First-principles data

Compound & Symmetry & System & Functional & Remark & Result \\
\hline
TlSe-type In$_{0.5}$Ga$_{0.5}$Se & - & neutral $\mathrm{Va_{In}}$, 32-atom supercell & SOGGA & doubtful: a reported test of magnetic order or of stability may not show what is said of it & DOS within ~0.4 eV of E$_{F}$ 0.243 states/eV per atom \\
Nb$_{2}$MoSe$_{2}$Te$_{4}$ & P3m1, no. 156 & $\mathrm{S_{Te}}$ (site 3 of 4), 1 in every 16 substituted & DFT-HSE06 & doubtful: the cells may differ in a second way, such as a distortion that only some of them made, so their differences needn't come from the stated change & DOS within ~0.4 eV of E$_{F}$ 0.442 states/eV per atom \\
Ni6InGa & P4/mmm & - & DFT-r2SCAN & - & DOS within ~0.4 eV of E$_{F}$ 0.700 states/eV per atom; spin polarisation of the electronic states near the Fermi level -50.55 %; largest on-site spin moment 0.463 Bohr magnetons \\
MgSc$_{3}$Au$_{2}$ & Pmc2$_{1}$, no. 26 & $\mathrm{Pb_{Mg}}$, 1 in every 4 substituted & DFT-r2SCAN & - & DOS within ~0.4 eV of E$_{F}$ 0.613 states/eV per atom \\
Ti$_{6}$PdSn & Pm-3, no. 200 & neutral $\mathrm{Ti_{Sn}}$, 32-atom supercell & DFT-r2SCAN & - & DOS within ~0.4 eV of E$_{F}$ 1.280 states/eV per atom \\
Ba$_{4}$Au$_{2}$O & I4/mmm, no. 139 & - & DFT-PBEsol & - & DOS within ~0.4 eV of E$_{F}$ 0.801 states/eV per atom \\
HfRhPtZn & I-4m2 & - & r2SCAN+rVV10 & - & DOS within ~0.4 eV of E$_{F}$ 0.276 states/eV per atom \\
Ag$_{4}$Al$_{3}$ & I4mm, no. 107 & $\mathrm{Sn_{Al}}$ (site 3 of 3), 1 in every 15 substituted & DFT-r2SCAN & - & DOS within ~0.4 eV of E$_{F}$ 0.324 states/eV per atom \\
Ti$_{2}$Sn & P6$_{3}$/mmc, no. 194 & $\mathrm{Ag_{Sn}}$, 1 in every 12 substituted & SG4 & - & DOS within ~0.4 eV of E$_{F}$ 1.038 states/eV per atom \\
ScPd$_{4}$As$_{2}$ & P4$_{2}$/mnm, no. 136 & $\mathrm{Si_{As}}$, 1 in every 8 substituted & DFT-HSE06 & - & DOS within ~0.4 eV of E$_{F}$ 0.405 states/eV per atom \\
Ca3Zn11 & Immm & - & DFT-HSE06 & - & DOS within ~0.4 eV of E$_{F}$ 0.322 states/eV per atom \\
HfNi$_{3}$Zn$_{2}$ & P-3m1, no. 164 & $\mathrm{In_{Zn}}$ (next to 3 Hf, 8 Ni and 3 Zn), 1 in every 12 substituted & AM05 & - & DOS within ~0.4 eV of E$_{F}$ 0.597 states/eV per atom \\